Simulation summary

Within rev-vdW-DF2, Cu4BaAs2 in R-3m, No. 166 is found to have a mass per unit volume of 7.15 g/cm3, a signed distance to the hull of all other phases (positive above) of 50 meV atom⁻¹ and a DOS at the Fermi level of 0.24 per eV per atom. Nb2N3 in Pnma, No. 62 was studied in DFT (r2SCAN), where its mass per unit volume equals 7.57 g/cm3, its signed distance to the hull of all other phases (positive above) equals 13 meV atom⁻¹, its energy of cohesion equals 6.57 eV per atom and its DOS at the Fermi level equals 0.24 per eV per atom. Within r2SCAN+rVV10, Ti2InN in P63/mmc is found to have a mass per unit volume of 6.58 g/cm3, a signed distance to the hull of all other phases (positive above) of -54 meV atom⁻¹, an energy of cohesion of 5.58 eV per atom and a DOS at the Fermi level of 0.53 per eV per atom. In experiments on it, the density is 6.54 g/cm³ (hexagonal, X-ray density). Within r2SCAN+rVV10, Hg4TeS3 in I-42m, No. 121 is found to have a mass per unit volume of 7.69 g/cm3, a signed distance to the hull of all other phases (positive above) of 48 meV atom⁻¹ and an energy of cohesion of 2.01 eV per atom. Within DFT (r2SCAN), CrCsN2 in Fd-3m, No. 227 is found to have a mass per unit volume of 5.14 g/cm3, a signed distance to the hull of all other phases (positive above) of -46 meV atom⁻¹, an energy of cohesion of 4.00 eV per atom and a DOS at the Fermi level of 0.25 per eV per atom. Ir2Zr3Dy in Fd-3m, No. 227 was studied in DFT (r2SCAN), where its mass per unit volume equals 10.62 g/cm3, its signed distance to the hull of all other phases (positive above) equals 165 meV atom⁻¹ and its DOS at the Fermi level equals 0.97 per eV per atom. Sc5SbTe4 in Immm was studied in DFT (r2SCAN), where its mass per unit volume equals 5.58 g/cm3, its signed distance to the hull of all other phases (positive above) equals 58 meV atom⁻¹, its energy of cohesion equals 4.42 eV per atom and its DOS at the Fermi level equals 0.67 per eV per atom. ZrHf2Sb in Cmcm, No. 63 (NSP calculation) was studied in DFT (r2SCAN), where its mass per unit volume equals 10.54 g/cm3, its energy of cohesion equals 5.62 eV per atom and its DOS at the Fermi level equals 0.714 per eV per atom. Hf6NiSb2 in P-62m was studied in DFT (r2SCAN), where its mass per unit volume equals 12.36 g/cm3, its signed distance to the hull of all other phases (positive above) equals -67 meV atom⁻¹, its energy of cohesion equals 5.87 eV per atom and its DOS at the Fermi level equals 0.54 per eV per atom. Within DFT (r2SCAN), Rh3Sb in Pmmn, No. 59 is found to have a mass per unit volume of 11.77 g/cm3, a signed distance to the hull of all other phases (positive above) of 79 meV atom⁻¹, an energy of cohesion of 4.92 eV per atom and a DOS at the Fermi level of 1.02 per eV per atom. In2AgSm in P4/mbm, No. 127 was studied in DFT (r2SCAN), where its mass per unit volume equals 8.44 g/cm3 and its DOS at the Fermi level equals 0.571 per eV per atom. Within r2SCAN+rVV10, WRu2 in Cmcm is found to have a mass per unit volume of 15.06 g/cm3, a signed distance to the hull of all other phases (positive above) of 103 meV atom⁻¹, an energy of cohesion of 7.20 eV per atom and a DOS at the Fermi level of 0.92 per eV per atom. Within DFT (r2SCAN), Ag2ZnGa in Fm-3m is found to have a mass per unit volume of 9.04 g/cm3, a signed distance to the hull of all other phases (positive above) of 74 meV atom⁻¹ and a DOS at the Fermi level of 0.19 per eV per atom. AgKO in I4/mmm, No. 139 was studied in DFT (r2SCAN), where its mass per unit volume equals 4.11 g/cm3, its signed distance to the hull of all other phases (positive above) equals -59 meV atom⁻¹ and its energy of cohesion equals 3.07 eV per atom. As measured, AgKO (tetragonal, I-4) has a density of 4.04 g/cm³ (X-ray density). Within DFT (r2SCAN), BiSc2S in R-3m, No. 166 is found to have a mass per unit volume of 6.26 g/cm3, a signed distance to the hull of all other phases (positive above) of 94 meV atom⁻¹, an energy of cohesion of 4.72 eV per atom and a DOS at the Fermi level of 0.52 per eV per atom. wurtzite beryllia in P6_3mc, No. 186 was studied in DFT (r2SCAN), where its mass per unit volume equals 3.02 g/cm3, its signed distance to the hull of all other phases (positive above) equals -2959 meV atom⁻¹ and its energy of cohesion equals 6.28 eV per atom. In experiments on BeO (P63mc), the density is 3.01 g/cm³ (wurtzite, X-ray density) and the cohesive energy is 1170 kJ/mol, or 6.063 eV per atom (enthalpy of atomization). Al5Se8 in F-43m, No. 216 was studied in DFT (PBEsol), where its mass per unit volume equals 4.57 g/cm3, its signed distance to the hull of all other phases (positive above) equals 55 meV atom⁻¹ and its DOS at the Fermi level equals 0.57 per eV per atom. PbCrO4B in Pnma, No. 62 was studied in r2SCAN+U, where its mass per unit volume equals 6.49 g/cm3 and its signed distance to the hull of all other phases (positive above) equals -28 meV atom⁻¹. Within DFT (r2SCAN), aluminium arsenite in R-3, No. 148 is found to have a mass per unit volume of 3.81 g/cm3, a signed distance to the hull of all other phases (positive above) of -3 meV atom⁻¹ and an energy of cohesion of 5.28 eV per atom. Within DFT (r2SCAN), cubic perovskite strontium metagermanate is found to have a mass per unit volume of 6.29 g/cm3, a signed distance to the hull of all other phases (positive above) of 84 meV atom⁻¹ and an energy of cohesion of 5.28 eV per atom. As measured, SrGeO3 (triclinic, P-1) has a density of 4.47 g/cm³ (direct density measurement). Sc3RhC4 in C2/m was studied in DFT (r2SCAN), where its mass per unit volume equals 5.12 g/cm3, its signed distance to the hull of all other phases (positive above) equals -28 meV atom⁻¹, its energy of cohesion equals 6.62 eV per atom and its DOS at the Fermi level equals 0.19 per eV per atom. Within DFT (r2SCAN), CaGa2GeN4 in I-42m is found to have a mass per unit volume of 5.14 g/cm3, a signed distance to the hull of all other phases (positive above) of 122 meV atom⁻¹ and an energy of cohesion of 4.46 eV per atom. Ni5GeO10B2 in Pmc2_1, No. 26 was studied in r2SCAN+U, where its mass per unit volume equals 5.44 g/cm3 and its signed distance to the hull of all other phases (positive above) equals 48 meV atom⁻¹. indium antimonate in P2_1/c, No. 14 (NSP calculation) was studied in DFT (r2SCAN), where its mass per unit volume equals 6.81 g/cm3 and its energy of cohesion equals 4.44 eV per atom. In the lab, InSbO4 (tetragonal, P42/mnm) shows a density of 6.89 g/cm³ (calculated from lattice parameters). Sc4Bi3Se in R-3m was studied in DFT (r2SCAN), where its mass per unit volume equals 7.26 g/cm3, its signed distance to the hull of all other phases (positive above) equals 40 meV atom⁻¹, its energy of cohesion equals 4.24 eV per atom and its DOS at the Fermi level equals 0.29 per eV per atom. Tl2Rh3S2 in R-3m, No. 166 was studied in DFT (r2SCAN), where its mass per unit volume equals 9.83 g/cm3, its signed distance to the hull of all other phases (positive above) equals -23 meV atom⁻¹ and its DOS at the Fermi level equals 0.58 per eV per atom. rock-salt YSe in Fm-3m was studied in DFT (r2SCAN), where its mass per unit volume equals 5.84 g/cm3, its signed distance to the hull of all other phases (positive above) equals -27 meV atom⁻¹, its energy of cohesion equals 5.33 eV per atom and its DOS at the Fermi level equals 0.50 per eV per atom. Within DFT (r2SCAN), InTcTi2 in P4/mmm, No. 123 is found to have a mass per unit volume of 7.62 g/cm3, a signed distance to the hull of all other phases (positive above) of -13 meV atom⁻¹, an energy of cohesion of 4.97 eV per atom and a DOS at the Fermi level of 0.33 per eV per atom. Within DFT (r2SCAN), Rh2MnPb in Fm-3m is found to have a mass per unit volume of 12.07 g/cm3, a signed distance to the hull of all other phases (positive above) of 5 meV atom⁻¹, an energy of cohesion of 4.50 eV per atom and a DOS at the Fermi level of 0.32 per eV per atom. MgAl2GeN4 in Pmn21 was studied in r2SCAN+rVV10, where its mass per unit volume equals 3.91 g/cm3, its signed distance to the hull of all other phases (positive above) equals 5 meV atom⁻¹ and its energy of cohesion equals 5.30 eV per atom. Within r2SCAN+rVV10, lapieite (NiCuSbS3) is found to have a mass per unit volume of 5.13 g/cm3, a signed distance to the hull of all other phases (positive above) of -5 meV atom⁻¹ and an energy of cohesion of 3.91 eV per atom. In the lab, it shows a density of 4.966 g/cm³ (lapieite, calculated from X-ray cell). V2MnBaO8 in C2/m, No. 12 was studied in r2SCAN+U, where its mass per unit volume equals 4.01 g/cm3 and its signed distance to the hull of all other phases (positive above) equals -2 meV atom⁻¹.